Simulation summary

Compound  Space group  Case  Theory  Remark  Result
cation-anion co-doped m-HfO2 (P21/c), La on 12.5% of cation sites, F on 6.25% of anion sites  -  fully relaxed Hf28La4O60F4 supercell, one special quasi-random structure  r2SCAN meta-GGA  not checked against measurements  mean high-frequency relative permittivity 4.39
unterminated amorphous Al2O3  -  one impact of a neutral 15 eV Ar atom, θ = 0°, aim point 0.1 Å from the topmost Al, impact parameter 0.10 Å to an Al 0.5 Å below the top and 1.69 Å to an O at the top, T = 0 K, depth positive below the host's top atom, negative above  r²SCAN molecular dynamics  the total energy wasn't well conserved; one trajectory, not a mean; a learned potential made the glass  kinetic energy of the target slab 69.5 fs into the simulation 7.24 eV; kinetic energy of the target slab 95.3 fs into the simulation 6.01 eV; kinetic energy of the target slab 121.6 fs into the simulation 6.26 eV; kinetic energy of the target slab 162.4 fs into the simulation 5.22 eV
oxidation of Si(SiH3)2F-SiH3 (a cluster analogue of silicon) at its Si-Si linkage by H2O2 plus HCl in aqueous media  -  concerted oxidation pathway, 3 extra explicit waters, 1 mol L⁻¹ pre-associated etchant  PBE0-D3(BJ)/SMD//B3LYP-D4  this method missed its lab check; the change with temperature is unreliable  per-bond log10 TST rate (rate in s⁻¹) for 1 M preassociated etchant at T = 80 °C -3.3
non-crystalline In–Ga–Zn oxide with [In]:[Ga]:[Zn] = 1:4:1  -  O atom (bonded to 1 In and 2 Ga at 1.81 to 2.20 Å), non-defective cell, melt-quench realization 4  LAK on r²SCAN geometries  such values missed their lab check; a learned potential made the glass; the sign means little, as η is near 1  ¹⁷O quadrupolar coupling constant C_Q -4.46 MHz
bare β-Si3N4 (0001) surface  -  C atom (bonded to 3 C and N; C-C 1.53 Å, C-N 1.56 Å) of intact adsorbed SiH2(NHtBu)2, adsorption density 0.67 nm⁻²  PBEsol ΔSCF on r²SCAN+rVV10 geometries  its lab check passed, but had no case like this; the surface is metastable, as it has a lower form; partly dissociated, with a bond stretched by over 18%; at best metastable, as a reacted form is lower  C 1s core-level binding energy (CLBE, from the surface's pre-adsorption vacuum level, aligned to one measured peak) 292.16 eV
hexagonal lanthanum oxide  P-3m1, trigonal  substitutional Ag on the La site  r2SCAN meta-GGA  -  magnitude of the Ag displacement from its lattice site for defect charge -4 0.64 Å
Pt on Mo's site in amorphous Mo2C  -  mean over sites  RPBE on r²SCAN geometries  not checked against measurements; a learned potential made the glass  substitution energy relative to bulk Pt and bulk Mo 0.27 eV
five-coordinate site of α-AlF3(01-12)  -  reaction Al(OH)* + 2 F* → Al vacancy + AlF2(OH)(g) at a top Al atom (originally bonded to 5 F), 1.92 nm² supercell  ωB97M-V//r²SCAN+rVV10  not checked against measurements  E_des(etch product) 5.85 eV
HCOOH(ads) → HCO(ads) + OH(ads) on Ir(211) at an acac precoverage of 1.6 nm⁻²  -  1.82 nm² cell, acac: acetylacetonate  harmonic transition-state theory on rev-vdW-DF2  this method missed its lab check on clean surfaces' barriers; the layer has a lower arrangement that the search missed; counts from the reactant's rearranged layer; the top may be too high, as its layer is in a higher form than the reactant's; the search may have missed a lower arrangement of the layer; any barrier to entering the layer is left out  decadic logarithm of the reactive sticking coefficient at 300 °C in the absence of blocking by the layer -1.9
near-interfacial In DB backed by one O and two P in the HfO2/InP(001) heterostructure (In-terminated substrate)  -  within InP at 1.0 Å from interface 2, formed by HfO2 and the lower InP(001) surface ending in a cation plane  TASK  one site in one model; shallow levels aren't counted  stable charge from the valence band maximum to the conduction band minimum of InP 1 e
hydroxylated m-HfO2(-111) surface with terminal OH, bridging OH and H2O coverages of 2.3, 2.3 and 2.3 nm⁻²  -  surface O atom (bonded to H and Hf, and to Al of the adsorbate; 0.2 Å below the adsorbate-free surface's top heavy atom) beside the adsorbed product of the step O-H* + AlMe2(OiPr) → O-AlMe(OiPr)* + CH4, adsorption density 0.76 nm⁻²  r²SCAN+rVV10  the product may have lower forms  d_O-H 0.96 Å; d_O-Hf 2.22 Å; O–Al(ads) bond length 1.82 Å
elementary step Si2H6* → SiH3SiH2* + H* on the Ni/Si-terminated NiSi(111) surface precovered by 1.9 Me-amd nm⁻²  -  1.54 nm² cell, Me-amd: N,N'-dimethylacetamidinate  optB88-vdW//rev-vdW-DF2  the same calculation in rev-vdW-DF2 missed its lab check on clean surfaces' barriers; an adsorbed state may be short-lived; the layer rearranges into a higher form than its reference, and a lower one may exist; the search may have missed a lower arrangement of the layer; getting through the layer probably has a higher barrier  energy barrier for the surface reaction from the adsorbed initial state 0.45 eV
gas-phase dissociative electron attachment e⁻ + Ni(OH)(hfac) → Ni(OH) + hfac⁻  -  hfac: hexafluoroacetylacetonato  PBE0-D3(BJ)//ωB97X-D3(BJ)  not checked against measurements  thermochemical threshold at 0 K 0.42 eV
BAs (F-43m) with Se on 1.56% of the As sites (5.7×10²⁰ cm⁻³)  -  periodic array of neutral dopants, at the undoped r2SCAN lattice, no spin-orbit coupling  HSE06 on r²SCAN geometries  not checked against measurements  Fermi level referenced to the CBM in the charged, jellium-compensated undoped cell with as many conduction electrons 0.206 eV
amorphous indium gallium oxide with an atomic In:Ga ratio of 2:1  -  O atom (bonded to 2 In and 1 Ga; 2.99 Å from the defect) at an O vacancy holding one H (charge +1; as H on metal; the missing O was bonded to 2 In and 1 Ga; nearest metals Ga at 1.9 Å, In at 2.1 Å, In at 2.2 Å, In at 3.4 Å and In at 3.6 Å)  LAK on r²SCAN geometries  such values missed their lab check; a learned potential made the glass  ¹⁷O quadrupolar coupling constant C_Q -5.94 MHz
cubic scandium oxide  -  substitutional Mg on the Sc site, 6-fold O-coordinated Sc site, mean distance 2.12 Å, total magnetic moment 1 μB for q = 0 and 0 μB for q = -1, metastable configuration for q = -1  HISS  the same atoms are lower as another defect; this method missed its lab check  (0/-1) acceptor level above the valence band 1.32 eV; (0/-1) acceptor level below the conduction band 5.33 eV
interstitial H in amorphous In2O3  -  180-atom sample no. 7, Fermi level at the conduction band minimum, against ½H2  HISS  a learned potential made the glass; not checked against measurements  defect formation energy at the lowest-energy site, q = +1 -1.13 eV
amorphous gallium zinc oxide with an atomic Ga:Zn ratio of 1:5  -  O atom (bonded to 1 Ga and 2 Zn; 3.93 Å from the defect) at interstitial H (charge +1; as a hydroxyl; nearest metals Zn at 2.4 Å, Zn at 2.5 Å, Zn at 2.6 Å, Zn at 2.6 Å and Ga at 2.8 Å)  r2SCAN meta-GGA  such values missed their lab check; a learned potential made the glass  ¹⁷O quadrupolar coupling constant C_Q -3.95 MHz; asymmetry parameter η of the electric field gradient tensor 0.88
cubic zinc sulfide  F-43m, cubic  [100] tensile deformation with full transverse and shear relaxation  r2SCAN meta-GGA  past the first instability in r2SCAN  Zn-S bond length (most elongated bond of this type) under a tensile strain of 32.5% 2.511 Å; Zn-S bond length (most elongated bond of this type) under a tensile strain of 35% 2.533 Å; Zn-S bond length (most elongated bond of this type) under a tensile strain of 37.5% 2.555 Å; Zn-S bond length (most elongated bond of this type) under a tensile strain of 40% 2.578 Å; Zn-S bond length (most elongated bond of this type) under a tensile strain of 42.5% 2.601 Å; Zn-S bond length (most elongated bond of this type) under a tensile strain of 45% 2.625 Å
reaction Ru(Me-amd)2(CO)2* → Ru(Me-amd)(CO)2* + Me-amd* on Ru(0001) precovered with 5.0 H per nm²  -  1.59 nm² cell, Me-amd: N,N'-dimethylacetamidinate  harmonic transition-state theory on optB88-vdW//rev-vdW-DF2  the same calculation in rev-vdW-DF2 missed its lab check on clean surfaces' barriers; the search may have missed a lower arrangement of the layer; may be too fast, as any rise to the separated fragments isn't counted  log10 k_fwd (s⁻¹) at 200 °C 9.9; log10 k_fwd (s⁻¹) at 300 °C 10.6; log10 k_fwd (s⁻¹) at 400 °C 11.1
non-crystalline In–Ga–Zn oxide with [In]:[Ga]:[Zn] = 1:2:1  -  O atom (bonded to 1 In, 2 Ga and 1 Zn; 3.46 Å from the defect) at interstitial H (charge +1; as a hydroxyl; nearest metals In at 2.6 Å, Zn at 2.7 Å, In at 2.8 Å, Zn at 2.9 Å and In at 3.0 Å)  HSE06 on r²SCAN geometries  such values missed their lab check; a learned potential made the glass; the sign means little, as η is near 1  ¹⁷O quadrupolar coupling constant C_Q 2.80 MHz
F⁻ attack on a SiF3-NHBH2 cluster representing SiBN with Si–N bond rupture in aqueous medium  -  associative attack at 1 molar etchant, with 3 more water molecules included explicitly  ωB97M-V/SMD//B3LYP-D4  this method missed its lab check; ωB97M-V's Si-N barriers are far below those from measured etch rates  in vacuo electronic energy contribution to the free energy of activation at 25 °C 191.3 kJ/mol; continuum solvation correction ΔΔG_solv to the free-energy barrier at 25 °C -117.5 kJ/mol; ΔZPE term of the free-energy barrier ΔG‡ at 25 °C -7.6 kJ/mol; finite-temperature enthalpy correction to the Gibbs free energy barrier (without ZPVE) at 25 °C -8.3 kJ/mol; −TΔS contribution to ΔG‡ at 25 °C 18.5 kJ/mol
amorphous In-Ga-Zn oxide (In:Ga:Zn = 2:1:2)  -  Ga atom (neighbours O at 1.91, 1.93, 1.94 and 2.08 Å; H at 1.68 Å; nearest metal In at 2.96 Å; 1.58 Å from the defect) at an O vacancy holding one H (charge 0; as H on metal; the missing O was bonded to 2 In and 1 Ga; nearest metals Ga at 1.6 Å, In at 1.7 Å, Ga at 3.3 Å, In at 3.4 Å and Zn at 3.5 Å)  LAK on r²SCAN geometries  not checked against measurements; a learned potential made the glass; it may ionize in a larger cell; the isotropic part lacks core polarization; this form is never the stable one in HSE06  isotropic ⁶⁹Ga hyperfine interaction A_iso -132 MHz; ⁶⁹Ga hyperfine tensor eigenvalue closest to zero -117 MHz; gallium-69 principal hyperfine parameter A of intermediate magnitude -140 MHz; ⁶⁹Ga hyperfine tensor eigenvalue of greatest magnitude -140 MHz
the reaction ScCp2Cl* → Sc(cyclo[CCHCHCHCH])CpCl* + H* on Al/Sc-terminated Al3Sc(111) precovered with 15.3 Al per nm²  -  2.03 nm² cell  rev-vdW-DF2  this method missed its lab check on clean surfaces' barriers; the surface itself rearranges  apparent activation energy relative to the gas-phase reactant -0.28 eV